{"formula": "Ca2Rh3In", "sg": "R-3m", "xc": "r2SCAN+D3(BJ)", "mean density of states in a window of roughly ±0.2 eV centred on E_F [states/eV per atom]": 0.569}
{"formula": "BLaPtRh2", "sg": "P4/mmm", "xc": "PBEsol+SOC", "mean density of states in a window of roughly ±0.2 eV centred on E_F [states/eV per atom]": 0.175}